DFT results

| compound | symmetry | system | functional | theoretical band gap [eV] | experiment |
|---|---|---|---|---|---|
| MnO₂ | P4₂nm, no. 102 | (001) in-plane biaxial strain of -2% | GGA-PBE | 0.42 | unstrained MnO2 (β, P42/mnm): band gap = 0.26 eV |